Simulation summary

α-cristobalite SiO₂(101) slab bearing 4.9 single silanols (≡Si-OH) per square nanometer of surface, band of the O-H stretch of hydrogen-bonded OH bonded to Ta (one mode per cell) at the reacting site before the step Ta-O-H* + HfCl4 → Ta-O-HfCl3* + HCl (earlier: TaCl5 binds at O-H and loses Cl as HCl, then H2O replaces the grafted group's Cl with OH, releasing HCl (four times)), supercell cross-section 1.6 nm² by DFT-PBEsol (remark: not checked against measurements; rough, from few k-points) => in-plane IR intensity per cell (x + y) 2100 km/mol